F11 Np2 Rb1 (Ibam) was studied in r²SCAN+U, where its modulus of the Np atomic spin moment with SO coupling equals 1.64 μ_B.
Within r²SCAN, Sr8Ag2In (C2/m) is found to have a formation enthalpy of -0.2 eV per atom.